Computed values

According to r2SCAN with semicore states, an O atom (bonded to 2 In and 2 Ga at 1.83 to 2.30 Å) in amorphous In-Ga-Zn oxide (In:Ga:Zn = 2:3:1) (defect-free, quenched sample 6) (remark: such values missed their lab check; a learned potential made the glass; the sign means little, as η is near 1) has a ¹⁷O quadrupolar coupling constant C_Q of -3.53 MHz.
According to HSE06 hybrid DFT, C on O's site next to La on Hf's site in monoclinic HfO2 (P21/c) (charge +2, spin 1/2, on the O site with 3 Hf at a mean 2.08 Å, about C1 symmetry, nucleus: O with 3 Hf at 2.05 to 2.21 Å and 1 La at 2.44 Å, 2.94 Å from the atom with the most spin) has a ¹⁷O Fermi contact term of -8.22 MHz, a ¹⁷O anisotropic hfi parameter (A∥ − a)/2 of -3.22 MHz, an eQV_zz/h at the ¹⁷O nucleus of 0.59 MHz, an EFG asymmetry parameter η of 0.24, a spin-up minus spin-down electron count in the atom's Voronoi cell of 0.028 electrons and a net s-electron spin within the atom's projector augmented-wave sphere of 0.001 electrons.
According to r2SCAN+rVV10, an O atom (bonded to Mo) of intact adsorbed MoO2Cl2 on hydroxylated hexagonal La2O3(0001), with 10.0 OH per nm² (coverage 0.83 per nm²) (remark: one of several forms of this termination; the surface is metastable, as it has a lower form; partly dissociated, with a bond stretched by over 18%; a bond of the surface opens) has a d_O-Mo of 1.71 Å and a perpendicular height above the outermost heavy atom of the adsorbate-free substrate of 1.6 Å.
At the LAK on r2SCAN geometries level, a Zn atom (bonded to 4 O; to 5 O without the defect; 3.90 Å from the defect) at an O vacancy (charge +2; the missing O was bonded to 2 In and 1 Zn; nearest metals In at 2.4 Å, In at 2.4 Å, Zn at 2.7 Å, Zn at 3.0 Å and Zn at 3.4 Å) in amorphous In-Zn oxide (In:Zn = 1:3) (remark: such values missed their lab check; a learned potential made the glass) shows a C_Q (e²qQ/h) of ⁶⁷Zn of -14.8 MHz.
According to rev-vdW-DF2, the reaction Ru(hfac)2(CO)2(g) + Al(CH3)3(g) → Ru(s) + Al(hfac)(CH3)2(g) + Hhfac(g) + 1/2 C2H4(g) + 2 CO(g) (Hhfac: hexafluoroacetylacetone (enol), hfac: hexafluoroacetylacetonate) (remark: this method missed its lab check, putting depositions too far uphill) has a ΔE_elec of reaction of 0.49 eV, a ΔG at 200 °C with each gas at 1 bar of -1.54 eV, a ΔG at 300 °C with each gas at 1 bar of -1.93 eV and a ΔG at 400 °C with each gas at 1 bar of -2.32 eV.
According to PBEsol on HSE06 geometries, a substitutional Ta impurity at the Hf site adjacent to a H interstitial in hafnium zirconate (HfZrO4) (No. 7) (polar orthorhombic phase, alternating Hf/Zr (001) layers, charge state -1, S = 1/2, approximately C1 symmetry) has a sum of H atomic spin populations of 0.05 electrons, a sum of Hf atomic spin populations of 0.06 electrons, a sum of O atomic spin populations of 0.25 electrons, a sum of Ta atomic spin populations of 0.55 electrons and a sum of Zr atomic spin populations of 0.09 electrons.
According to PBEsol ΔSCF on r2SCAN+rVV10 geometries, an F atom (bonded to Si of the surface; F-surface Si 1.58 Å; one of 2 alike) of the adsorbed product of the step WF5* → WF4* + F* (earlier: WF6 dissociates at its bond to F) on adsorbate-free β-Si3N4(0001) (adsorbed at an areal density of 0.67/nm²) (remark: its lab check passed, but had no case like this; the surface is metastable, as it has a lower form; the product may have lower forms) has a BE(F 1s) relative to E_vac of the surface prior to adsorption (single-line experimental calibration) of 691.55 eV.
At the HSE06 on r2SCAN geometries level, a Ga atom (bonded to 4 O; 3.99 Å from the defect) at an O vacancy (charge 0; the missing O was bonded to 3 Ga; nearest metals Ga at 1.5 Å, Ga at 1.8 Å, Ga at 2.4 Å, Ga at 2.9 Å and In at 3.6 Å) in amorphous In-Ga oxide (In:Ga = 1:5) (remark: such values missed their lab check; a learned potential made the glass) shows a ⁷¹Ga C_Q of 12.5 MHz.
At the r2SCAN+rVV10 level, the band of the antisymmetric Si-O stretch of O bonded to C and Si (mixed with the O-C stretch of CH3 bonded to O; one mode per cell) at the reacting site after the step Si-H* + SiPh(OMe)3 → Si-SiPh(OMe)2* + MeOH on Si(100)-(2×1):H with one H bonded to each Si of every dimer (in-plane cell area of 1.2 nm²) (remark: the product may have lower forms) shows a mean bond distance of the stretching bonds of 1.642 Å, a Cartesian interatomic force constant along the bond of 24.1 eV/Å² and a weight of the assigned motion in the band of 73 %.
At the rev-vdW-DF2 level, Al(EtCp)(CH3) adsorbed on Al-terminated Ni2Al3(10-11) (remark: an adsorbate's ring lies on the surface, and has nearly left its metal) shows a minimum Al-Al bond length between adsorbate and surface of 2.56 Å, a nearest surface Al distance from adsorbate C of 2.03 Å, a d_max(Al-C) within the adsorbate of 2.11 Å and a d_max(C-C) within the adsorbate of 1.56 Å.
According to RPBE, MoSi2 (C11b) (211) twin boundary with Mn on Si sites (one segregated atom for every 0.85 nm² of boundary) (remark: not checked against measurements) has a change in Griffith work of interfacial separation per solute atom (Rice-Wang, negative if embrittling), solute kept at the site where cleavage finds it of 0.50 eV.
At the RPBE//r2SCAN+rVV10 level, the reaction 1/2 S2(g) → S(surface) on S adsorbed on clean ZrN(100), coverage 2.4 nm⁻² (surface area of 0.84 nm² per cell) (remark: not checked against measurements) shows an integral reaction energy at this coverage, averaged from zero coverage of -1.83 eV and an interval-averaged reaction energy (coverage from 1.2/nm² to the current coverage) of -1.69 eV.
At the DFT-LDA level, gallium-substituted rock-salt MgO with 2 Mg vacancies, 4 Ga for Mg per 16 formula units (lowest-energy ordering found, stress-free, C2/m symmetry, pseudocubic a ≤ b ≤ c, single-domain clamped crystal at 0 K) (remark: not checked against measurements; r2SCAN+rVV10 misses the rise in permittivity seen in real (Be,Mg)O films) shows an εr along c between E = −1 and +1 MV/cm of 20.5, a polarization change ΔP along c under an applied field of 1 MV/cm of 1.73 μC cm⁻² and a stored energy density U under an electric field of 1 MV/cm along c of 0.87 J/cm³.
According to r2SCAN ΔSCF on r2SCAN+rVV10 geometries, a Ta atom (in C8H24N4Ta; bonded to 4 N, and to Ge of the surface) of the adsorbed product of the step Ge-H* + Ta(NMe2)5 → Ge-Ta(NMe2)4* + HNMe2 on Ge(100)-(2×1):H with H–Ge–Ge–H dimers (adsorbed at an areal density of 0.78/nm²) (remark: its lab check passed, but had no case like this; its calibration, in a metal, may not carry over; the product may have lower forms; less sure, as electrons probably drifted into a level that the hole pulls down; less sure for a transition metal in a compound) has a BE(Ta 4f7/2) relative to E_vac of the surface prior to adsorption (single-line experimental calibration) of 29.78 eV.
At the rev-vdW-DF2 level, the Si2H6* → SiH3SiH2* + H* step on the (111) facet of Rh precovered with 1.3 hfac per nm² (1.57 nm² cell, hfac: hexafluoroacetylacetonate) (remark: not checked against measurements; it may split as it lands) shows a reaction energy at infinite separation of the adsorbed species of -3.04 eV.
According to r2SCAN meta-GGA, fluorine-doped GeO2 in the rutile (P42/mnm) structure (F on 2.08% of O sites, 1.5×10²¹ F atoms per cm³) (periodically repeated neutral dopants, lattice constants fixed at the undoped r2SCAN values, no SOC) (remark: the same calculation in HSE06 missed its lab check) has a Fermi energy measured from the top of the valence band of 3.653 eV, a doping-induced increase in optical bandgap of 1.436 eV, an optical effective mass of electrons m*_opt of 0.499 m_e and an unscreened free-carrier plasma energy of 2.03 eV.
According to DFT (PBEsol), a freestanding 0.73-nm-diameter nanowire oriented along the [100] direction of nickel (Ni) (No. 225) (14 atoms in one repeat length) has a mean change in bond length after relaxation, relative to the as-cut structure of -2.2 % and a maximum wire width measured from nucleus to nucleus of 6.0 Å.
At the r2SCAN meta-GGA level, Si on the C site adjacent to a F interstitial in 4H-carborundum (at a cubic (k) C lattice site, total spin moment 0 μB in the +3 charge state and 1 μB in the +2 charge state) (remark: one charge is never the lowest (negative U); the carrier changes its orbital on the way; from an extrapolated curve; such barriers missed their lab check, and real ones can be far lower) shows a classical electron trapping barrier from configuration-coordinate potential energy curves, defect charge +3 before capture of 0.22 eV, a ΔEb for e⁻ capture (Marcus), initial charge state +3 of 0.09 eV and a Marcus barrier height for hole trapping at the defect with charge +2 of 0.11 eV.
According to r2SCAN meta-GGA, F interstitial defect in amorphous In2O3 (remark: a learned potential made the glass; not checked against measurements; a lower hop is often missed; one hop doesn't show how mobile it is) has a σ(Em,min) over sites, F single hop, q = -1 of 0.39 eV.
At the r2SCAN meta-GGA level, a Si dangling bond (backed by three Si) with B in place of the Si near the interface of Si2N2O on Si(001) (1.0 Å into the Si from interface 2) (remark: one site in one model; shallow levels aren't counted) shows a stable charge state at the Si VBM of 0.00 e and a charge state of lowest formation energy at the Si conduction band minimum of -1 e.
According to rev-vdW-DF2, the surface reaction cyclo[CH2CH2CHCHCH2CHCHCH](ads) → cyclo[CCH2CH2CHCHCHCH2CH](ads) + H(ads) on Ir(100) (remark: this method missed its lab check) has a reaction barrier measured from the adsorbed reactant of 0.56 eV.
According to DFT (PBEsol), molybdenum hemicarbide (Mo2C) (No. 60) (ζ-Fe2N-type, a shortest and b longest, slip plane (010), shear direction [100], other stresses zero) has a true shear stress τ at γ = 1.4% of 2.78 GPa, a true shear stress τ at γ = 3.5% of 6.89 GPa, a true shear stress τ at γ = 7% of 13.4 GPa, a true shear stress τ at γ = 10.5% of 19.0 GPa and a true shear stress τ at γ = 14% of 23.5 GPa.
According to optB88-vdW//rev-vdW-DF2, CH3NC(CH2)N* → CH3NC(CH)N* + H* on Al/Cu-terminated θ-CuAl2(101) (remark: the same calculation in rev-vdW-DF2 missed its lab check) has a reaction barrier measured from the adsorbed reactant of 1.11 eV.
According to rev-vdW-DF2, Nb substituting for one Si atom at a depth of 0.5 Å in Si/Ti-terminated C54-TiSi2(131) (cell edges a₀ < b₀ < c₀) has a h_Nb above the clean-surface top atomic plane of -0.43 Å, a distance of Nb from the ideal lattice position of 0.37 Å, a closest niobium–silicon contact distance of 2.53 Å, a closest niobium–titanium contact distance of 2.66 Å, a Bader effective charge of Nb of 0.45 e and a maximum host-atom displacement Δr_max of 0.34 Å.